compound, space group, system, method, remark, result
triclinic Sn3Si4C3, P1, "phosphorus incorporated on the carbon sublattice (site 3 of 3), 1 in 9", DFT-r2SCAN, -, "a 3.391 Å; unit-cell parameter b 5.055 Å; c-axis length 10.44 Å; ⟨d_NN⟩ (dopant site, 2-fold coordination) 2.304 Å; volume change per atom 4.124 %"
avogadrite (KBF4), Pnma, "(001) surface, 10.5 Å film", DFT-r2SCAN, -, calculated min. direct gap 8.736 eV
cubic PtSbAs, P213, "neutral antimony on the arsenic site, 48-atom cell, from the pure elements", DFT-HSE06, doubtful: it includes the strain energy of another functional's geometry, formation energy 0.15 eV
orthorhombic CsHg2GaSe4, I222, "(001) surface, 13.7 Å film", r2SCAN+SOC, -, E_vac − E_VBM 5.74 eV
cubic Rb2LiInF6, Fm-3m, "barium incorporated on the rubidium sublattice, 1 in 8", DFT-HSE06, "doubtful: the moment doesn't fit the electron count, so bands are partly filled on this k-mesh", calculated largest energy gap near the Fermi level 7.166 eV; calculated HOMO-LUMO energy gap ΔE_HL 0.000 eV; total spin moment m_s of the cell 0.750 μ_B; maximum site-projected spin moment 0.076 μ_B
tetragonal CoPt4Ni2Cu, P4mm, "palladium incorporated on the nickel sublattice (site 2 of 2), 25% Pd", DFT (LDA), -, average DOS within approximately ±0.4 eV of the Fermi level 1.319 states/eV per atom; spin polarization ratio near the Fermi energy -24.87 %; total spin moment m_s of the cell 7.495 μ_B; maximum site-projected spin moment 1.798 μ_B
TlHF2, -, "(100)-oriented slab, about 9 Å thick (on the ordered crystal's own axes)", MVS, -, E_vac − E_VBM 6.60 eV
orthorhombic CuIrGeS4, Imma, "neutral interstitial hydrogen, 28-atom cell, from the pure elements", r2SCAN+D3(BJ)-ATM, -, formation energy 1.43 eV
monoclinic Y2GeO5, C2/c, "cobalt incorporated on the germanium sublattice, 1 in 4", r2SCAN+rVV10, -, calculated largest energy gap near the Fermi level 1.826 eV; calculated HOMO-LUMO energy gap ΔE_HL 1.457 eV
tetragonal MoPt6Pd, P4/mmm, -, DFT-r2SCAN, -, a 3.936 Å; c-axis length 7.838 Å; volumetric mass density 18.78 g cm⁻³; average nearest-neighbor distance 2.748 Å; avg. distance from Mo to its 12 NNs 2.752 Å
X2-Sc2SiO5, -, "neutral silicon interstitial, 32-atom cell, from the pure elements", DFT-PBEsol, -, formation energy 4.43 eV
monoclinic LaPd2Sn2, C2/m, "(010) surface, 13.6 Å film", r2SCAN+SOC, -, average DOS within approximately ±0.2 eV of the Fermi level 0.529 states/eV per atom
orthorhombic Fe3Ni4Pd, Cmmm, -, LAK, -, average DOS within approximately ±0.4 eV of the Fermi level 0.541 states/eV per atom; spin polarization ratio near the Fermi energy -55.69 %; maximum site-projected spin moment 3.161 μ_B
Ta2Ni5, Ibam, -, DFT-r2SCAN, -, a 6.356 Å; unit-cell parameter b 10.93 Å; c-axis length 5.015 Å; volumetric mass density 12.49 g cm⁻³; average nearest-neighbor distance 2.437 Å; shortest interatomic contact 2.390 Å
rhombohedral PdNi3, R-3m, "(11-20) surface, 5.1 Å film", DFT-r2SCAN, -, specific surface energy 2.04 J m-2
HfTiVSe6, Cm, "sheet, 1 layer", rVV10, -, net spin moment 0.14 μB/atom
CoNi3Cu2, P3m1, -, r2SCAN+rVV10, -, average DOS within approximately ±0.2 eV of the Fermi level 0.852 states/eV per atom; spin polarization ratio near the Fermi energy -64.82 %; maximum site-projected spin moment 1.972 μ_B
monoclinic InGa2Te3, Cm, -, rVV10, without LO-TO splitting, maximum zone-center phonon frequency (no LO-TO splitting) 248 cm-1
orthorhombic FrRb4H5, Immm, "oxygen incorporated on the hydrogen sublattice (site 1 of 3), 1 in 15", r2SCAN+D4, -, total spin moment m_s of the cell 1 μ_B; maximum site-projected spin moment 0.831 μ_B
trigonal Ti3TaAl2C2, P3m1, -, PET-OMat-S (machine-learned potential), -, volume per atom 14.1 A^3/atom
Cd4S3Te, Cm, -, r2SCAN+rVV10, doubtful, orientationally averaged effective hole mass (harmonic average) 0.341 m_e
monoclinic Ag2SiTe3, P21/c, "neutral missing silver atom (site 1 of 2), 24-atom cell, from the pure elements", PET-MAD-S 1.6 (machine-learned potential), -, formation energy 0.47 eV
hexagonal Ca6NiSb2, P-62m, "(10-10) surface, 7.1 Å film", MS-PBEl, doubtful: it includes the strain energy of another functional's geometry, specific surface energy 0.55 J m-2
orthorhombic Co5Ni2Ga, Amm2, "neutral cobalt on the nickel site (site 1 of 2), 32-atom cell", DFT-r2SCAN, -, average nearest-neighbor outward relaxation at the defect site 0.001 Å; largest host-atom relaxation distance 0.041 Å